## monoclinic C3N6Sm2 [#12], (110) surface plane, outermost layer CN2, subsurface Sm
r²SCAN results
surface energy: 0.74 J/m2

## half-Heusler TiCoSb [F-43m], (100) surface, ending in half a plane of Co over TiSb
r²SCAN results
surface energy: 2.14 J/m2

## tetragonal Al4Ba [#139], (001) surface plane, outermost layer a half-occupied layer of Ba, subsurface Al
r²SCAN results
surface energy: 1.03 J/m2

## trigonal BaF6Zn2 [#162], (10-10) surface plane, outermost layer 2 F, subsurface Zn
r²SCAN results
surface energy: 0.64 J/m2